Computed values

CdCu2Se2SiTe2 (space group Fmm2, no. 42)
functional: HSE06 hybrid DFT
formation energy from the elements: -0.40 eV per atom